Simulation summary

compound & space group & method & result \\
\hline
InIr2Te3 & P-3m1 & r2SCAN+rVV10 & bulk resistivity times mean free path along the axis where the product is largest 29.1 ×10⁻¹⁶ Ω m² \\
rhombohedral Li3In2(PO4)3 & - & DFT-r2SCAN & minimum phosphorus–oxygen bond distance d_min 1.50 Å; minimum lithium–oxygen bond distance d_min 1.92 Å; minimum indium–oxygen bond distance d_min 2.10 Å \\
Lu2Hf2O7 & C2/m & r2SCAN + SOC & valence-band spin splitting Δv 0.00 meV; spin-splitting parameter α of the valence band 0.00 eV Å; spin-splitting energy ΔE (CB) 0.00 meV; CB spin-splitting coefficient α 0.00 eV Å \\
HoCu4Au & F-43m & DFT-r2SCAN & 5d-projected local density of states at the Fermi level per eV per holmium atom 0.97; 3d-projected local density of states at the Fermi level per eV per copper atom 0.18; 5d-projected local density of states at the Fermi level per eV per gold atom 0.039 \\
Ba7CoV6O21Cl4 & Cmcm & r2SCAN+U & minimum vanadium–oxygen bond distance d_min 1.67 Å; minimum cobalt–oxygen bond distance d_min 2.10 Å; minimum cobalt–chlorine bond distance d_min 2.54 Å; minimum barium–oxygen bond distance d_min 2.67 Å; minimum barium–chlorine bond distance d_min 3.16 Å \\
NaAgMnCl6 & C2 & r2SCAN+U+rVV10 shifted to the HSE06 gap & RI (long-wavelength limit) 2.15; optical dielectric constant 4.62; index of refraction at 589 nm 2.15; birefringence in the long-wavelength limit 0.667; refractive-index anisotropy at 589 nm 0.861; energy at which direct absorption first reaches 1 per micrometre 1.55 eV \\
K3CuCl5 & I422 & r2SCAN+U+rVV10 & electron occupation of the 3p subshell per potassium atom 6.0; mean energy of the filled potassium 3p states measured from the valence band edge -11.48 eV; electron occupation of the 3d subshell per copper atom 9.3; mean energy of the filled copper 3d states measured from the valence band edge -3.52 eV; electron occupation of the 3p subshell per chlorine atom 5.7; mean energy of the filled chlorine 3p states measured from the valence band edge -1.36 eV \\
K3AgF6 & P21/c & DFT-HSE06 & theoretical direct band gap 4.00 eV \\